Computed values

| formula | symmetry | case | functional | remark | isotropic component of the germanium-73 hyperfine tensor [MHz] | ⁷³Ge axial hyperfine parameter b (defined by A∥ = a + 2b) [MHz] |
|---|---|---|---|---|---|---|
| zinc-blende SiGe | F-43m | Hg on Si's site, an ordered alloy, charge -1, spin 1/2, about Cs symmetry, nucleus: Ge with 4 Si at 2.40 to 2.41 Å, 3.82 Å from the atom with the most spin, mean of 2 alike | DD-PBE0 on HSE06 geometries | sensitive to the k-mesh; the isotropic part lacks core polarization | -7.49 | -2.00 |
| rutile GeO2 | P42/mnm | As on Ge's site next to F on O's site, charge +1, spin 1/2, about Cs symmetry, nucleus: Ge with 6 O at 1.84 to 1.93 Å, 2.84 Å from the atom with the most spin | r2SCAN on HSE06 geometries | this charge is never the stable one; the isotropic part lacks core polarization | -18.4 | -0.14 |